Computed values

| Formula | Case | Functional | Remark | Quadrupole coupling C_Q of ²H [MHz] | Field-gradient asymmetry η |
|---|---|---|---|---|---|
| amorphous indium gallium oxide with an atomic In:Ga ratio of 1:1 | H atom (neighbours Ga at 1.63 Å (which has 4 O), In at 2.06 Å (5 O); nearest O at 2.52 and 2.55 Å) at an O vacancy holding two H (charge 0; as two H on metals; the missing O was bonded to 2 In and 1 Ga; nearest metals Ga at 1.7 Å, In at 2.2 Å, In at 2.2 Å, In at 3.6 Å and Ga at 3.7 Å) | HSE06 on r2SCAN geometries | such values missed their lab check, which had only other elements; a learned potential made the glass | 0.071 | 0.09 |
| amorphous gallium zinc oxide with an atomic Ga:Zn ratio of 2:1 | H atom (of a hydroxyl; nearest O at 0.971 and 2.10 Å; its O has Ga at 1.93 Å (which has 5 O), Zn at 2.18 Å (5 O), Zn at 2.24 Å (5 O)) at interstitial H (charge +1; as a hydroxyl; nearest metals Ga at 2.3 Å, Zn at 2.6 Å, Zn at 2.6 Å, Ga at 3.0 Å and Zn at 3.3 Å) | HSE06 on r2SCAN geometries | such values missed their lab check, which had only other elements; a learned potential made the glass | 0.286 | 0.04 |